Simulation summary

DFT-r2SCAN run on CaO6Ta2 in P4/mmm, #123 (remark: without LO-TO splitting) finished: highest zone-center phonon = 925 cm⁻¹
DFT-PBEsol run on CrFeV4 in P4/mmm, #123, (001) in-plane biaxial strain of +2%, no out-of-plane cell relaxation finished: density of states within about 0.2 eV of the Fermi level = 0.729 states/eV per atom, energy relative to the unstrained cell = 15.94 meV/atom, mean in-plane stress, positive in tension = 10.17 GPa